Simulation summary

With DFT-r2SCAN, we obtain for Zn3Ru4O12 (Im-3) a density of 6.41 g/cm³, an energy above competing phases of 93 meV/atom, a cohesive energy of 4.55 eV/atom and a states at Fermi level of 0.24 per eV per atom.
With DFT-HSE06, we obtain for Hg2 S3 Zn1 (Cc, monoclinic) a theoretical band gap of 1.20 eV.